First-principles data

1. Zr3Cu3O [Fd-3m], H_i defect: DFT (r2SCAN) volume change on inserting one H atom 0.7 Å3, change in total cell magnetisation on addition of one hydrogen atom 0.00 μ_B
2. Si19Te8 [R3c], H_i defect: DFT (r2SCAN) volume change on inserting one H atom 14.2 Å3, change in total cell magnetisation on addition of one hydrogen atom 0.00 μ_B
3. Ga2SiTe [I-42d], H_i defect: r2SCAN+rVV10 volume change on inserting one H atom 9.1 Å3, change in total cell magnetisation on addition of one hydrogen atom 0.00 μ_B
4. β-PtO2, H_i defect: DFT (r2SCAN) volume change on inserting one H atom 5.3 Å3, change in total cell magnetisation on addition of one hydrogen atom 0.00 μ_B
5. MgIn2GeN4 [I-42m], H_i defect: DFT (r2SCAN) volume change on inserting one H atom 9.4 Å3, change in total cell magnetisation on addition of one hydrogen atom 0.00 μ_B